DFT results

| Formula | System | Method | Remark | log10 of the frequency factor for reaction of the adsorbed molecule in s⁻¹ at 250 °C | log10 of the rate constant from the adsorbed state in s⁻¹ at 250 °C |
|---|---|---|---|---|---|
| bare W(110) | reaction [C11H19O2]* + HfCp(NMe2)3 → NMe2* + [C11H19O2]Hf(C5H5)(NMe2)2* (HfCp(NMe2)3 = (cyclopentadienyl)tris(dimethylamido)hafnium) at a full inhibitor layer of 2,2,6,6-tetramethyl-3,5-heptanedione (enol) (bound by Hthd → C11H19O2* + ½ H2; 1.3 per nm²), 1.48 nm² cell, gas at 10 Pa | transition-state theory on r2SCAN+rVV10 | not checked against measurements; from a constrained structure, not a true saddle; with estimated vibrations | 8.2 | -49.0 |